{"formula": "a free-standing (111) film of 6 cation layers cut from polar orthorhombic (Pca21) Hf0.5Zr0.5O2", "case": "polar axis c, Hf and Zr in alternate planes, with 1 × (OH⁻ added on the positive face and H⁺ added on the negative face), doped with 1 Sr for Hf and 1 O vacancy per 45 Å² cell, dopants in the middle layers", "xc": "LDA on r²SCAN+rVV10 geometries", "remark": "not checked against measurements; the doped film is only metastable; includes a rearrangement of a face; sensitive to the arrangement of H; its sign can depend on which middle layer the dopants took", "change on doping in the vacuum-level step (polarization's positive face minus polarization's negative face) [eV]": 0.99}
{"formula": "hydroxylated α-cristobalite SiO₂(101) (single silanols, 4.9 OH/nm²)", "case": "C atom (in C5H5MgO3; bonded to H, O and 2 C; one of 2 alike) of the adsorbed product of the step O-Mg(C5H5)* + O3 → O-Mg(C5H5O3)* (earlier: MgCp2 binds at O-H and loses Cp as CpH), 0.61 nm⁻² coverage", "xc": "r²SCAN ΔSCF on r²SCAN+rVV10 geometries", "remark": "its lab check passed, but had no case like this; the product may have lower forms", "core-level C 1s binding energy (from the vacuum level of the adsorbate-free surface, calibrated to one measured line) [eV]": 291.34}
{"formula": "CF₂* → CF* + F* on Rh(100)", "xc": "rev-vdW-DF2", "remark": "this method missed its lab check", "activation barrier from the adsorbed reactant [eV]": 0.31}
{"formula": "m-HfO₂", "case": "In-for-Hf substitution adjacent to a Sn-for-Hf substitution, charge 0, spin 1/2, about C1 symmetry, nucleus: O with 2 Hf at 2.14 to 2.22 Å and 1 In at 2.22 Å, with the most spin", "xc": "HSE", "remark": "a lower, rearranged state exists", "net p spin on the atom (in its PAW sphere) [electrons]": 0.668}
{"formula": "wurtzite AlN", "sg": "P6₃mc", "case": "Ca-for-Al substitution adjacent to a Zr-for-Al substitution, charge 0, atom: N with 2 Al at 1.85 Å, 1 Zr at 2.00 Å and 1 Ca at 2.23 Å, 2.0 Å from the defect", "xc": "r²SCAN ΔSCF", "remark": "such values missed their lab check", "core-level N 1s binding-energy shift (relative to the perfect crystal) [eV]": -0.53, "initial-state part of the N 1s shift (relative to the perfect crystal) [eV]": -0.21, "final-state (screening) part of the N 1s shift (relative to the perfect crystal) [eV]": -0.32}
{"formula": "otherwise H-terminated Si(001)-(2×1)", "case": "reaction Ge2H5* + H* → GeH2* + GeH4(g) (elimination from an adsorbed fragment; the group's GeH3 leaves with the other site's H, and its Ge atom bonds to that site) at the two atoms of one dimer (Si-Ge2H5 and Si-H), 2.36 nm² supercell", "xc": "rev-vdW-DF2//r²SCAN+rVV10", "remark": "not checked against measurements; other bonds change too", "reaction energy (to the separated products) [eV]": 1.48, "reaction energy (to the adsorbed products, before desorption) [eV]": 1.24, "desorption energy of the gaseous product [eV]": 0.24}
{"formula": "GaN(0001) with three Cl for every four top Ga atoms", "case": "one impact of a neutral 25 eV Ar atom, normal incidence, aimed at a point 0.1 Å from the middle of the widest gap between the top atoms, trajectory passing 0.89 Å from Ga 0.1 Å below the top and 0.96 Å from N 0.7 Å below the top, slab at 0 K, depth measured down from the host's highest atom, negative above it", "xc": "r²SCAN molecular dynamics", "remark": "one trajectory, not a mean", "distance from the projectile to its nearest atom (at 40.8 fs) [Å]": 1.63, "distance from the projectile to its nearest atom (at 42.7 fs) [Å]": 1.68, "distance from the projectile to its nearest atom (at 77.6 fs) [Å]": 2.47, "distance from the projectile to its nearest atom (at 116.9 fs) [Å]": 3.18, "distance from the projectile to its nearest atom (at 155.8 fs) [Å]": 3.35, "distance from the projectile to its nearest atom (at 195.1 fs) [Å]": 3.89}
{"formula": "Ru", "sg": "P63/mmc", "case": "Al-O pair (Al on Ru's site and interstitial O), 96-site supercell, 3.15 Å apart, sharing 2 host neighbours, O beside 4 Ru", "xc": "RPBE on rescaled r²SCAN geometries", "remark": "not checked against measurements; may not be converged with the k-mesh", "binding energy (positive if they attract) [eV]": 0.041}
{"formula": "Pca2₁ Hf₀.₅Zr₀.₅O₂ with Ga on 6.25% and P on 6.25% of the cation sites", "case": "fully relaxed, one Hf₁₄Zr₁₄Ga₂P₂O₆₄ special quasirandom structure (SQS), single-domain, x_1 along the long axis and x_3 along P, with P referenced to fluorite", "xc": "r²SCAN+rVV10", "remark": "functionals disagree widely", "clamped-ion piezoelectric constant e33 [C/m²]": 0.47, "internal-strain part of the piezoelectric constant e33 [C/m²]": -1.25}
{"formula": "F⁻-assisted Ge–Si bond oxidation by H₂O₂ in water for the GeH(SiH₃)(OH)-SiH₃ cluster model of SiGe", "case": "multi-step oxidation pathway, 3 extra explicit waters, 1 mol L⁻¹ pre-associated etchant", "xc": "ωB97M-V/C-PCM//B3LYP-D4", "remark": "this method missed its lab check", "Gibbs energy of the product complex relative to the separated reactants (25 °C) [kJ/mol]": -429.1}
{"formula": "zinc-blende GaP", "case": "vanadium in an interstitial position, lowest-energy state along the hop path", "xc": "HSE", "remark": "not checked against measurements", "isotropic principal value of the elastic dipole (positive if it expands the crystal) (charge 0) [eV]": 4.4}
{"formula": "hydroxylated monoclinic ZrO2(-111), with 4.5 bridging OH per nm²", "case": "ordered monolayer of the silanetriol C18H40O3Si (O-H* + R-Si(OH)3 → O-Si(OH)2R* + H2O, R = octadecyl)", "xc": "rev-vdW-DF2", "remark": "not checked against measurements; the silanes aren't cross-linked; a small difference, which magnifies errors; at one density or more, includes a rearrangement of the surface; at one density or more, protons moved, so the layer isn't quite the equation's product", "reaction energy per added molecule (on going from 2.25 to 4.51 per nm², negative if favourable) [eV]": -2.0}